Computed values

According to B3LYP-D4/C-PCM with 12 explicit outer waters, the [Ce(NH3)(OH)(H2O)7]³⁺ complex in water (capped square antiprismatic, singlet) has an average Ce–N distance for coordinated ammonia of 2.589 angstrom, a mean cerium–oxygen distance for coordinated OH⁻ of 2.065 angstrom, a mean cerium–oxygen distance for inner-sphere water ligands of 2.546 angstrom, a H-bond count with outer waters (solute as donor) of 13 and a number of hydrogen bonds accepted from outer-sphere water molecules of 2.